{"compound": "CrAlGa3", "space_group": "R-3m", "method": "PBEsol", "remark": "doubtful: the cell and its end members may not have kept one structure", "energy of mixing ΔE_mix (reference states: CrGa₄ and CrAl₄, both in space group Im3̄m) [meV atom⁻¹]": -8.632}
{"compound": "CrAl₃Ga", "space_group": "R3̄m", "method": "SevenNet-0 (machine-learned potential)", "remark": "doubtful: the cell and its end members may not have kept one structure", "energy of mixing ΔE_mix (reference states: CrGa₄ and CrAl₄, both in space group Im3̄m) [meV atom⁻¹]": -6.305}